When NaTlNpTe3 (P21/m) is calculated with r2SCAN+rVV10, the first-neighbor distance r(Np–Te) is 2.97 Å, the first-neighbor distance r(Na–Te) is 3.19 Å and the first-neighbor distance r(Tl–Te) is 3.28 Å. We ran DFT-HSE06 on Ba1 Fe1 La1 O6 Ti1 (F-43m) and found that its calculated min. direct gap is 3.39 eV. We ran r2SCAN+rVV10 on C34H28Cl4Cu2N2O8 (P-1) and found that its magnitude of e²qQ/h at the Cu site is 94.1 MHz and its highest-frequency Cu NQR line is 47.0 MHz. We ran DFT-r2SCAN on As2 Li2 O8 Th1 (P21/c) and found that its Bader volume averaged over Li sites is 3.3 Å3, its Bader volume averaged over Th sites is 17.0 Å3, its Bader volume averaged over As sites is 7.8 Å3 and its Bader volume averaged over O sites is 16.1 Å3.